DFT results

Calculations on TlCuZrSe3 (Cmcm) with r2SCAN meta-GGA yield an elastic stiffness constant C44 of 9.1 GPa, an elastic stiffness constant C55 of 29.2 GPa and an elastic stiffness constant C66 of 22.4 GPa.
With r2SCAN meta-GGA, we obtain for silver metaphosphate (Pnma) an elastic stiffness constant C44 of 0.8 GPa, an elastic stiffness constant C55 of 25.1 GPa and an elastic stiffness constant C66 of 3.8 GPa.
Calculations on V3CrAl (C2/m) with r2SCAN meta-GGA yield an elastic stiffness constant C46 of 2.3 GPa.
With r2SCAN meta-GGA, we obtain for Ta4Nb4Ru (I4/mmm) an elastic stiffness constant C11 of 298 GPa, an elastic stiffness constant C12 of 139 GPa, an elastic stiffness constant C13 of 168 GPa, an elastic stiffness constant C33 of 297 GPa, an elastic stiffness constant C44 of 48.9 GPa and an elastic stiffness constant C66 of 32.9 GPa.
Calculations on DyPd2Si (Pnma) with r2SCAN meta-GGA yield an elastic stiffness constant C11 of 190 GPa, an elastic stiffness constant C12 of 113 GPa, an elastic stiffness constant C13 of 105 GPa, an elastic stiffness constant C22 of 240 GPa, an elastic stiffness constant C23 of 95.3 GPa and an elastic stiffness constant C33 of 194 GPa.
With r2SCAN+rVV10, we obtain for AlSe2 (C2/m) (remark: elastically unstable) an elastic stiffness constant C46 of -4.9 GPa.
Calculations on PtCu12Au3 (P4/mmm) with r2SCAN meta-GGA yield an elastic stiffness constant C11 of 216 GPa, an elastic stiffness constant C12 of 143 GPa, an elastic stiffness constant C13 of 147 GPa, an elastic stiffness constant C33 of 213 GPa, an elastic stiffness constant C44 of 87.7 GPa and an elastic stiffness constant C66 of 80.8 GPa.
With r2SCAN meta-GGA, we obtain for ScPdSi2 (Cmcm) an elastic stiffness constant C44 of 59.9 GPa, an elastic stiffness constant C55 of 75.0 GPa and an elastic stiffness constant C66 of 56.7 GPa.